Simulation summary

## Ba2CeThO6 (P21/c)
r2SCAN shifted to the HSE06 gap results
refractive index at 589 nm normal to the ab plane: 2.02
refractive index n along [010] at λ = 589 nm: 2.02
refractive index at 589 nm for light polarized along a: 2.04